Computed values

B2PSb (No. 160), at a pressure of 12 GPa by PBEsol -> lowest optical phonon at the zone centre (negative if imaginary) 137.9 cm⁻¹, mean lattice thermal conductivity at 300 K 228.3 W/(m K), lattice thermal conductivity across the c axis at 300 K 252.5 W/(m K), lattice thermal conductivity along the c axis at 300 K 179.8 W/(m K), mean lattice thermal conductivity at 300 K with a single isotope of each element 290.5 W/(m K)